Computed values

At the r2SCAN on HSE06 geometries level, substitutional platinum on the zinc site in OZn (charge +2, spin 1, about C3v symmetry, nucleus: Zn with 4 O at 1.94 to 2.02 Å, 3.36 Å from the atom with the most spin, mean of 6 alike) (remark: the ground state is unsure; the isotropic part lacks core polarization) shows an isotropic part of the zinc-67 hyperfine coupling of -1.31 MHz and an axial component (A∥ − A_iso)/2 of the ⁶⁷Zn hyperfine tensor of 0.80 MHz.